cubic gallium monoarsenide, Os_Ga, charge +1, atom: As with 1 Os at 2.37 Å and 3 Ga at 2.50 Å, 2.4 Å from the defect
functional: HSE06 ΔSCF on r2SCAN geometries
remark: such values missed their lab check; one k-point can split like atoms by about 0.3 eV
As 3d core-level shift relative to the perfect crystal: 0.41 eV